According to DFT (r2SCAN), a neutral vacant Sc site in Sc1 Zn2 (#194) (36 atoms/cell) has a density of states within about 0.4 eV of the Fermi level of 0.681 states/eV per atom.
At the OFR2 level, a Ta atom occupying an Y lattice site in Pd1 Y1 Zn4 (#216) (1 out of 4) shows a density of states within about 0.4 eV of the Fermi level of 0.432 states/eV per atom.
According to DFT (PBEsol), Bi1 O8 Sc2 W1 (#65) has a density of states within about 0.4 eV of the Fermi level of 0.111 states/eV per atom, a shear modulus (Hill average) of 77.21 GPa, a Young's modulus (Hill average) of 201.4 GPa, a Poisson's ratio (Hill average) of 0.304, a longitudinal speed of sound in a polycrystal of 6.358 km/s and a transverse speed of sound in a polycrystal of 3.372 km/s.
At the DFT (r2SCAN) level, a neutral vacant Mo site in Mo2 Si1 (#140) (24 atoms/cell) shows a density of states within about 0.4 eV of the Fermi level of 0.649 states/eV per atom.
According to r2SCAN+SOC, Mo4 Pd4 V7 W1 (#107) (remark: doubtful: the average over energy may be far from the value at the Fermi level itself, and can even change the other way) has a density of states within about 0.4 eV of the Fermi level of 0.702 states/eV per atom.
According to DFT (PBEsol), a neutral vacant Si site (next to 1 Ni, 3 Si and 3 Ti) in Ni2 Si6 Ti1 (#164) (36 atoms/cell) has a density of states within about 0.4 eV of the Fermi level of 0.340 states/eV per atom.
According to DFT (r2SCAN), an Ag atom occupying a Nb lattice site in Nb1 S1 (#156) (1 out of 18) has a density of states within about 0.4 eV of the Fermi level of 0.544 states/eV per atom.
According to DFT (r2SCAN), a Fe atom occupying a Ru lattice site in Cu1 O4 Ru1 (#30) (1 out of 4) (remark: doubtful: the cells may be in different spin or electronic states, so their differences needn't come from the stated change) has a density of states within about 0.4 eV of the Fermi level of 0.380 states/eV per atom, a spin polarisation near the Fermi level of 1.81 % and a net spin moment of the cell of 0.786 μB.
At the DFT (PBEsol) level, Ag2 Au3 Sn2 (#12) shows a density of states within about 0.4 eV of the Fermi level of 0.318 states/eV per atom.
According to DFT-LDA, a Cd atom occupying a Sc lattice site (site 2 of 2) in Ga12 Sc3 Zr1 (#123) (1 out of 6) (remark: doubtful) has a density of states within about 0.4 eV of the Fermi level of 0.374 states/eV per atom.
According to DFT-LDA, ordered Ta0.75Nb0.25Se2 (#164) has a density of states within about 0.4 eV of the Fermi level of 0.490 states/eV per atom and an energy of mixing from TaSe2 and NbSe2 in the P-3m1 structure of -1.274 meV/atom.
At the hybrid DFT (HSE06) level, neutral Cu at an interstitial site in Bi1 Ga1 Ge3 Te6 (#8) (33 atoms/cell) shows a density of states within about 0.4 eV of the Fermi level of 0.257 states/eV per atom.
At the HSE03 level, Pd5SnGe (P4/mmm) shows a density of states within about 0.4 eV of the Fermi level of 0.178 states/eV per atom.
According to DFT (r2SCAN), Ag8Sn (I4/mmm) (remark: doubtful) has a density of states within about 0.4 eV of the Fermi level of 0.249 states/eV per atom.
At the hybrid DFT (HSE06) level, Ge3 Si1 Sn3 (#44) shows a density of states within about 0.4 eV of the Fermi level of 0.038 states/eV per atom.
According to TM, neutral Mg on the Pt site in Al2 Mg1 Pd1 Pt2 Zr3 (#8) (27 atoms/cell) has a density of states within about 0.4 eV of the Fermi level of 0.560 states/eV per atom.